## MgRb6O4 (space group No. 186)
HSE06 results
calculated electronic band gap: 2.63 eV

## Li3Mg5SnAs3 (space group R3m)
HSE06 results
calculated electronic band gap: 0.29 eV

## NaLi4Cl5 (space group C2/m)
HSE06 results
calculated electronic band gap: 7.38 eV

## Sr2Au4GeSi3 (space group P-4m2)
HSE06 results
calculated electronic band gap: 0.00 eV

## MoSe2Cl12 (space group No. 43)
HSE06 results
calculated electronic band gap: 1.52 eV

## AlMgLa (space group No. 186)
r2SCAN results
calculated electronic band gap: 0.00 eV

## In9Pt2Ba3 (space group No. 71)
r2SCAN results
calculated electronic band gap: 0.00 eV

## Al4PdIrSr2 (space group No. 38)
r2SCAN results
calculated electronic band gap: 0.00 eV

## TlNa3O2 (space group No. 62)
HSE06 results
calculated electronic band gap: 2.72 eV

## Sm3SbO7 (space group Cmcm)
r2SCAN results
remark: 4f levels left out
calculated electronic band gap: 3.57 eV

## Pb(SeH)I (space group P63mc)
HSE06 results
calculated electronic band gap: 2.37 eV

## CdNi4Ce (space group No. 216)
r2SCAN results
calculated electronic band gap: 0.00 eV

## Pu2Br5 (space group No. 11)
HSE06 results
calculated electronic band gap: 0.11 eV

## AuCuSeS3 (space group No. 11)
HSE06 results
calculated electronic band gap: 1.05 eV

## Ag2Ca3Br8 (space group No. 12)
HSE06 results
calculated electronic band gap: 4.38 eV

## RbPm(SeO4)2 (space group P-3)
r2SCAN results
remark: 4f levels left out
calculated electronic band gap: 4.86 eV

## PtCu2Cl6 (space group No. 148)
HSE06 results
calculated electronic band gap: 1.97 eV

## NiIBr4 (space group No. 15)
r2SCAN+U+rVV10 results
calculated electronic band gap: 0.00 eV

## AlN (space group R3m)
HSE06 results
calculated electronic band gap: 5.10 eV
lab value: AlN (wurtzite, P63mc): band gap = 6.2 eV (300 K, direct)

## C14H19N3O3 (space group P21)
r2SCAN+rVV10 results
calculated electronic band gap: 4.48 eV

## LaSe2H2Cl (space group No. 11)
r2SCAN results
calculated electronic band gap: 2.50 eV

## NbTiAlO6 (space group No. 102)
HSE06 results
calculated electronic band gap: 3.48 eV

## K3ScB2O6 (space group No. 164)
r2SCAN results
calculated electronic band gap: 3.38 eV

## C10H12N2O10S2Zn (space group No. 14)
r2SCAN+rVV10 results
calculated electronic band gap: 3.88 eV